crystal & system & method & remark & reaction energy at infinite separation of the adsorbed species [eV] \\
\hline
Cp(ads) → cyclo[CCHCHCHCH](ads) + H(ads) on the Mo(111) surface & - & r2SCAN+rVV10//rev-vdW-DF2 & not checked against measurements & -0.14 \\
reaction Ru(C6H6)(tmm)* → Ru(CH2C(CH)CH2)(C6H6)* + H* on Ru(0001) & tmm: trimethylenemethane & r2SCAN+rVV10//rev-vdW-DF2 & this method puts whole depositions too far uphill & -2.74 \\